Calculated properties

r2SCAN+rVV10 run on YKCs2Br6 (P21/c, monoclinic) finished: mh* (4° from c*) = 8.6 m0, b-axis hole effective mass = 12 m0, m* of holes at 4° from the a-axis = 15 m0